crystal	symmetry	system	theory	remark	calculated VBM–CBM gap [eV]
Sc$_2$PdGa$_3$	P6$_3$/mmc, hexagonal	-	SOGGA	-	0.00
ZrTi$_3$Pd$_{12}$	P-3m1, trigonal	-	v2-sregTM	-	0.00
WCuAl	P3$_1$12, trigonal	(0001) surface plane, film thickness 6.4 Å	hybrid DFT (HSE06)	-	0.00
Pd$_2$Au$_3$CuSn$_6$	P-3m1, trigonal	(10-10) surface plane, film thickness 3.6 Å	DFT (PBEsol)	-	0.00
YFe2GeP	I4mm	(100) surface, 7.7 Å film	DFT (r2SCAN)	-	0.00
Sc$_5$SbSe$_5$	C2/m, monoclinic	(100) surface plane, film thickness 5.8 Å	r²SCAN+SOC	doubtful: the gap is so narrow that the bands may be crossed or inverted	0.14
Ti$_2$TaAl$_3$	Cmmm, orthorhombic	-	optB88-vdW	-	0.00
Sc4PdIn3	-	(110) film, about 9 Å thick (on the ordered crystal's own axes), with Al for the outermost In	hybrid DFT (HSE06)	-	0.00